We ran r2SCAN meta-GGA on orthorhombic F1 In1 O5 Se2 [#20] and found that its mean In Bader volume is 11.6 Å3, its mean Se Bader volume is 15.5 Å3, its mean O Bader volume is 14.8 Å3 and its mean F Bader volume is 15.9 Å3.
We ran r²SCAN+rVV10 on monoclinic As1 Ba3 P1 [#14] and found that its mean Ba Bader volume is 31.4 Å3, its mean As Bader volume is 46.5 Å3 and its mean P Bader volume is 44.9 Å3.
When Ca6RuSb2 [P-62m] is calculated with r²SCAN+rVV10, the mean Ca Bader volume is 16.4 Å3, the mean Ru Bader volume is 55.6 Å3 and the mean Sb Bader volume is 52.2 Å3.
We ran r2SCAN meta-GGA on LaPtCuIn5 [Imm2] and found that its mean La Bader volume is 25.2 Å3, its mean Pt Bader volume is 25.6 Å3, its mean Cu Bader volume is 17.9 Å3 and its mean In Bader volume is 22.5 Å3.
When Na5LiBr6 [C2/m] is calculated with r²SCAN+rVV10, the mean Na Bader volume is 9.3 Å3, the mean Li Bader volume is 4.2 Å3 and the mean Br Bader volume is 41.0 Å3.
We ran r2SCAN meta-GGA on rhombohedral Co10 Ge5 Mn4 V1 [#166] and found that its mean V Bader volume is 9.2 Å3, its mean Mn Bader volume is 10.0 Å3, its mean Co Bader volume is 11.5 Å3 and its mean Ge Bader volume is 13.4 Å3.
We ran r2SCAN meta-GGA on monoclinic Ag6 Cu1 [#12] and found that its mean Cu Bader volume is 13.2 Å3 and its mean Ag Bader volume is 17.0 Å3.
When YIr2Al9 [I41/amd] is calculated with r2SCAN meta-GGA, the mean Y Bader volume is 17.0 Å3, the mean Ir Bader volume is 39.7 Å3 and the mean Al Bader volume is 11.1 Å3.